Simulation summary

With HSE, we obtain for the Ga_Ge defect in Ge4S3Se (space group P-1, No. 2) (an ordered alloy, on the 2i site with 3 S neighbours at a mean 2.44 Å, with the pure elements as reservoirs) (remark: not checked against measurements) a midgap formation energy of -0.25 eV, an energetically most favorable charge state, Fermi level halfway between VBM and CBM of -1 e, a defect formation energy of the +1 charge state for E_F at the valence band edge of -0.33 eV, a defect formation energy of the 0 charge state for E_F at the valence band edge of 0.01 eV and a defect formation energy of the -1 charge state for E_F at the valence band edge of 0.57 eV.